Calculated properties

Crystal	Space group	System	Functional	Remark	Result	measured
trigonal Rb₂YScS₄ (112̄0) surface	P3̄m1	thickness t = 9.8 Å	r2SCAN	-	IP 4.4 eV	-
tetragonal Nb₃Au₂	I4/mmm	Si replacing Nb (Si_Nb) (next to 5 Au and 9 Nb), 6.67% Si-doped	r2SCAN	-	DOS near EF (about ±0.4 eV) 0.621 states/eV per atom	-
Ni2AuSn2	P3m1	-	LDA	doubtful: it includes the strain energy of another functional's geometry	formation energy from the elements -0.2 eV per atom	-
orthorhombic Ti₅In₂Bi	Fmmm	-	r2SCAN	-	a-axis lattice constant 5.950 angstrom; lattice constant b 5.952 angstrom; cell parameter along the c axis 16.95 angstrom; mass per unit volume 7.500 g/cm³; mean nearest-neighbor separation 2.966 angstrom; average distance between Bi and its 12 nearest neighbours 2.967 angstrom	-
Sc3Pd2AlGa3	P-6	-	SevenNet-0 (machine-learned potential)	-	formation energy from the elements -0.8 eV per atom	-
rhombohedral LiCa₂AgCl₆	R3	neutral native Ag interstitial (Agᵢ), periodic cell with 30 atoms	PBEsol	doubtful	total magnetic moment per cell 0.126 Bohr magnetons; largest on-site spin moment 0.031 Bohr magnetons	-
Mo3Cu4Al4	Cm	neutral Cu vacancy (site 1 of 4), 33-atom cell	r2SCAN	-	average outward relaxation of the first-neighbor shell around the defect -0.007 angstrom; maximum atomic displacement in the host lattice 0.086 angstrom	-
orthorhombic ZnGaAlO₄	Imma	-	LDA	-	V/N 10 A^3/atom	-
orthorhombic Mg₂InPN₄	Pmn2₁	-	vdW-DF-cx	-	V/N 12 A^3/atom	-
rhombohedral Cs₃K₂AuAs₂ (112̄0) surface	R3̄m	thickness t = 8.9 Å	r2SCAN	-	surface energy γ 0.4 J/m2	-
tetragonal Sc₂FeRh₅B₂	P4/mbm	-	r2SCAN	-	a-axis lattice constant 9.270 angstrom; cell parameter along the c axis 3.047 angstrom	a = 9.284, c = 3.059 Å (298 K)
tetragonal ThNiSi (110) surface	I4₁md	thickness t = 4.3 Å	HSE06	-	electron affinity (EA) 3.1 eV	-
rhombohedral Fe₂Ni₅ (112̄0) surface	R3̄m	thickness t = 3.7 Å	EAM (force field)	-	surface energy γ 2.0 J/m2	-
bialkali antimonide CsK₂Sb (110) surface	-	thickness t = 12.1 Å	HSE06	-	calculated band gap 0.9 eV	CsK2Sb (cubic, AlCu2Mn type, Fm-3m): band gap = 1.0 eV (p-type)
tetragonal Sc₃CoCu₂	P4/mmm	-	LDA	-	calculated band gap 0.0 eV	-
hexagonal Mg₃Y₃IrPt₂	P6̄2m	-	LDA	-	DOS near EF (about ±0.2 eV) 0.636 states/eV per atom	-
MgMnCu2S4	I-42m	-	PBEsol	-	DOS near EF (about ±0.4 eV) 0.364 states/eV per atom; spin polarization near the Fermi level 85.93 %; largest on-site spin moment 2.926 Bohr magnetons	-
triclinic Cr₅NiS₈	P1̄	-	r2SCAN	not the ground state; doubtful	formation energy from the elements -1.0 eV per atom	-
triclinic SrAs₂S₄	P1	-	TM	-	formation energy from the elements -0.8 eV per atom	-
hexagonal LaNi₂Al₃	P6/mmm	Y replacing La (Y_La), sublattice concentration 1/9	TM	-	DOS near EF (about ±0.4 eV) 0.643 states/eV per atom	-
W2MoS4Te2	Cm	-	LDA	-	harmonic average of the effective mass of holes over crystal directions 0.908 m_e	-
chalcopyrite CuInS₂	I4̄2d	Bi replacing In (Bi_In), sublattice concentration 1/8	r2SCAN	-	a-axis lattice constant 5.553 angstrom; cell parameter along the c axis 11.20 angstrom; average nearest-neighbor distance at the 4-coordinate dopant site 2.694 angstrom; volume change per atom 1.740 %	-
tetragonal In₃SbSe₂	I4/mmm	neutral In antisite on the Se site (In_Se), periodic cell with 30 atoms	r2SCAN	-	DOS near EF (about ±0.4 eV) 0.270 states/eV per atom	-
PtSe₂	-	freestanding sheet	vdW-DF3-opt1	-	electron affinity (EA) 4.5 eV	-
rhombohedral AuOCl	R3̄	neutral Cl antisite on the Au site (Cl_Au), periodic cell with 36 atoms	r2SCAN+rVV10	-	calculated largest energy gap near the Fermi level 1.285 eV; calculated energy separation between the highest filled and lowest empty states 1.285 eV	-
trigonal Co₂Ga₂Ge	P3̄m1	-	HSE06	-	DOS near EF (about ±0.2 eV) 0.436 states/eV per atom	-
tetragonal Ca₅In	P4/mmm	Pb replacing In (Pb_In), sublattice concentration 1/4	PBEsol	doubtful	substitution energy E_sub -0.3 eV	-
orthorhombic Mg₂La₃Au₃Sn	Amm2	Zn replacing Mg (Zn_Mg), sublattice concentration 1/8	PBEsol	-	substitution energy E_sub 0.2 eV	-
MoFe4	I4/m	-	optPBE-vdW	doubtful: it includes the strain energy of another functional's geometry	formation energy from the elements 0.0 eV per atom	-
Mg9AgIn2	P4/mmm	-	r2SCAN	-	DOS near EF (about ±0.4 eV) 0.382 states/eV per atom	-
Mg2SiO4	Fd-3m	Br substituting for O, 1 in 32	r2SCAN	-	total magnetic moment per cell 1 Bohr magnetons; largest on-site spin moment 0.122 Bohr magnetons	-
tetragonal Li₂SrSiO₄	I4̄2m	neutral Si monovacancy (V_Si), periodic cell with 32 atoms	WC	-	total magnetic moment per cell 4 Bohr magnetons; largest on-site spin moment 0.880 Bohr magnetons	-